Calculated properties

orthorhombic Ni$_{2}$PtFe [Pmmm] (-1.2% biaxial strain in the (001) plane) was studied in PET-OMat-S (machine-learned potential), where its strain energy E$_{s}$ equals 3.623 meV per atom and its avg. in-plane stress (+ = tension) equals -3.932 GPa.
Within PBE0@PBE, tetragonal Zr$_{2}$SrBaO$_{6}$ [P4/mmm] is found to have a calculated minimum vertical band gap of 6.122 eV.
hexagonal NiPtCo$_{6}$ [P-6m2] was studied in BLYP, where its DOS within ~0.2 eV of E$_{F}$ equals 0.693 states/eV per atom, its spin polarization near the Fermi level equals -52.83 % and its maximum local spin moment equals 1.653 Bohr magnetons.
hexagonal AlCrMoC [P6$_{3}$mc] was studied in MACE-MPA-0 (machine-learned potential), where its elastic stiffness c44 equals 104.3 GPa, its polycrystalline Poisson's ratio ν (Hill average) equals 0.272, its longitudinal wave velocity of the polycrystalline aggregate equals 7.007 km s⁻¹, its transverse wave speed c$_{T}$ in a polycrystalline solid equals 3.925 km s⁻¹ and its Θ$_{D}$ (elastic) equals 565.6 K.
A sheet of MoSe2 (+1.5% biaxial strain in its plane) was studied in DFT (PBEsol), where its strain energy E$_{s}$ equals 5.101 meV per atom and its mean in-plane stress (σ$_{xx}$ + σ$_{yy}$)/2 (negative in compression) equals 1.888 N/m.
CaZrCd4Sb4 [P2/m] was studied in PET-OMAD-S (machine-learned potential) (remark: doubtful: it relaxed to a cell whose proportions differ from the given one's by over 8%), where its lowest zone-centre optic mode frequency (negative when imaginary) equals -29.12 cm-1.
orthorhombic Ga$_{3}$AsSb$_{2}$ [Imm2] was studied in RPBE, where its lowest zone-centre optic mode frequency (negative when imaginary) equals 58.22 cm-1.
Within RPBE, tetragonal Hf$_{2}$SrBaO$_{6}$ [P4/mmm] (+1.6% biaxial strain in the (110) plane, other dimensions held) (remark: doubtful) is found to have a hole effective mass (harmonic mean over directions) of 1.363 mₑ.
Within r2SCAN meta-GGA, rhombohedral ZrFe$_{2}$PbO$_{6}$ [R3] (+2% uniaxial strain along [0001]) is found to have a net magnetic moment μ of 0.00 μB per atom.
A sheet of HfS$_{2}$ (+3% uniaxial strain in its plane, at right angles to a shortest lattice vector) was studied in DFT (PBE) (remark: without LO-TO splitting), where its highest Γ-point phonon frequency equals 309 cm-1.
Within DFT-LDA, orthorhombic Al$_{2}$GaBN$_{4}$ [Pmm2] (at 2 GPa) is found to have a calculated minimum vertical band gap of 2.323 eV.
Within DFT (PBEsol), CaCr2PAs [I4mm] is found to have a net magnetic moment μ of 0.50 μB per atom.
Within PBE+D3(BJ), GeSSe [P3m1] is found to have an enthalpy of formation of -0.24 eV atom⁻¹.
Within DFT-LDA, rhombohedral VMoC$_{2}$ [R-3m] is found to have a DOS within ~0.2 eV of E$_{F}$ of 0.545 states/eV per atom and a mean carrier speed at the Fermi energy of 5.225 10⁵ m/s.
Within DFT (PBEsol), AgCu2Sn [Pmm2] is found to have a lattice parameter a of 4.416 Å, a b lattice parameter of 5.593 Å, a unit-cell parameter c of 4.989 Å, a density ρ of 9.532 g/cm^3, an avg. NN distance r$_{NN}$ of 2.718 Å and a shortest Ag–neighbor distance in the first coordination shell of 2.695 Å.
Within DFT-LDA, rhombohedral V$_{4}$S$_{7}$Se [R3m] is found to have a net magnetic moment μ of 0.17 μB per atom.
Pb2HfTiO6 [Pmm2] (-1.6% biaxial strain in the (001) plane) was studied in PBE+U, where its effective mass of electrons equals 0.33 mₑ.
orthorhombic Sn$_{2}$CuAg$_{5}$ [Pmm2] was studied in PET-OMat-S (machine-learned potential), where its mean atomic volume equals 18.7 A^3/atom.
trigonal Mg$_{3}$P$_{2}$ [P-3m1] was studied in DFT (PBEsol), where its Θ$_{D}$ (elastic) equals 447.0 K.
Within MACE-MPA-0 (machine-learned potential), MgSc2GeO6 [P21/c] is found to have an enthalpy of formation of -2.95 eV atom⁻¹.
trigonal Y$_{2}$GdN$_{3}$ [P-3m1] was studied in DFT (PBEsol), where its G$_{VRH}$ equals 122.5 GPa, its Young's modulus (Voigt–Reuss–Hill average) equals 295.6 GPa, its elastic stiffness c11 equals 330.1 GPa, its elastic stiffness c12 equals 84.61 GPa, its elastic stiffness c13 equals 87.80 GPa and its elastic stiffness c33 equals 328.0 GPa.
Within DFT (PBEsol), rhombohedral MoTa [R-3m] (+1.5% biaxial strain in the (0001) plane) is found to have a mean atomic volume of 16.6 A^3/atom.
Within PBE+D3, orthorhombic In$_{4}$PAsSb$_{2}$ [Aem2] (remark: doubtful: it includes the strain energy of another functional's geometry) is found to have an energy per atom referenced to the I-4 atomic arrangement of 1.232 meV per atom.
Within DFT (PBEsol), monoclinic Sn$_{2}$CdO$_{3}$ [P2$_{1}$/m] is found to have a Cd-site bond length averaged over the 4 nearest neighbours of 2.252 Å.
Within SevenNet-l3i5 (machine-learned potential), trigonal Zn$_{2}$CdMgSe$_{4}$ [P3m1] is found to have an elastic stiffness c44 of 14.49 GPa.
Within DFT (PBE), orthorhombic Ru$_{2}$TiSr$_{3}$O$_{9}$ [Cmmm] (+2.25% uniaxial strain along [100], other dimensions held) is found to have a net magnetic moment μ of 0.24 μB per atom.
Within DFT-LDA, 1T-TiSe$_{2}$ [P-3m1] is found to have a DOS within ~0.2 eV of E$_{F}$ of 0.326 states/eV per atom and a mean carrier speed at the Fermi energy of 3.935 10⁵ m/s.
Within DFT (PBEsol), γ-Sn$_{3}$N$_{4}$ (at 12 GPa) (remark: doubtful) is found to have a hole effective mass (harmonic mean over directions) of 0.797 mₑ.
Within PET-OMAD-S (machine-learned potential), hexagonal Hg$_{10}$SrBa [P6/mmm] is found to have a mean atomic volume of 26.6 A^3/atom.
triclinic CrSr$_{2}$N$_{3}$ [P-1] (at 12 GPa) was studied in r2SCAN meta-GGA, where its d$_{max}$ from N to its first coordination shell equals 1.852 Å and its ΔV/V$_{0}$ equals -9.537 %.
Within DFT (PBE), monoclinic IrTi$_{7}$Si$_{8}$ [Pm] (-1% biaxial strain in the (001) plane) is found to have a DOS within ~0.4 eV of E$_{F}$ of 0.490 states/eV per atom.
Within PET-OMAD-S (machine-learned potential), rhombohedral AlGa$_{2}$InSb$_{4}$ [R3m] (+1% biaxial strain in the (11-20) plane) is found to have a strain energy E$_{s}$ of 1.813 meV per atom and an avg. in-plane stress (+ = tension) of 0.945 GPa.